Zn₂WO₅ in C222₁ / r2SCAN / average volume per atom: 11.6 Å3/atom
Ba₂NiRuTe₆ in C2 / r2SCAN / average volume per atom: 31.7 Å3/atom